r2SCAN predicts that an In atom (bonded to 6 O; 3.97 Å from the defect) at an O vacancy holding one H (charge -1; as H on metal; the missing O was bonded to 2 In and 2 Ga; nearest metals Ga at 2.1 Å, In at 2.4 Å, Ga at 2.4 Å, In at 2.8 Å and In at 3.2 Å) in a-InGaZnO₄ obtained at a quenching rate of 270 K ps⁻¹ (remark: not checked against measurements; a learned potential made the glass; it may ionize in a larger cell; metals trap two of the electrons, and in HSE06 such forms are almost never as stable as charge +1; includes a lasting rearrangement of the glass; without the cell's charged background, about 0.2 eV higher per unit of positive charge; with the core hole its sign may differ) has an initial-state ΔBE(In 1s) vs. the In mean in the defect-free film of -0.12 eV and a defect-induced initial-state shift in the In 1s binding energy of the same atom of 0.07 eV.